compound; symmetry; theory; B_0 [GPa]
MgNiO2; R-3m; r2SCAN+U; 189